Computed values

hexagonal lanthana, substitutional Bi on the La site, charge +2, on the O site with 4 La at 2.37 to 2.45 Å, atom: Bi with 6 O at 2.12 to 2.21 Å, part of the defect by PBEsol ΔSCF on r2SCAN geometries (remark: such values missed their lab check, which had only other elements; the frozen core may make Bi's shifts too large; less sure, as charge may have moved towards the hole) => Bi 4f XPS chemical shift vs. Bi on the La site (q = 0) 0.37 eV
germanium-I, substitutional C adjacent to substitutional Bi, at the measured lattice, charge -1, atom: Bi with 3 Ge at 2.71 to 2.73 Å and 1 C at 2.72 Å, part of the defect by PBEsol ΔSCF on r2SCAN geometries (remark: such values missed their lab check, which had only other elements; one k-point can split like atoms by about 0.3 eV; the frozen core may make Bi's shifts too large; less sure, as charge may have moved towards the hole) => Bi 4f XPS chemical shift vs. Bi on the Ge site (q = +1) -0.87 eV